Calculated properties

In2 Ir1 La1 in Pbcm, (021)-oriented surface; DFT-r2SCAN; electron work function: 3.52 eV
Co1 Fe1 Si1 in P3̄m1; DFT-r2SCAN; volume: 10.7 Å³/atom
Co2 Ga9 La1 in P6/mmm; DFT-PBEsol; volume: 16.6 Å³/atom
Co3 Zn5 in Cmmm; DFT-r2SCAN; modulus of rigidity (G): 56 GPa; Young's modulus of elasticity: 147 GPa